Computed values

crystal & space group & theory & CIELAB lightness & a* & colour coordinate b* & C*$_{ab}$ \\
\hline
IrPtRhTa & No. 47 & DFT-r2SCAN & 82 & -3 & 0.00 & 3 \\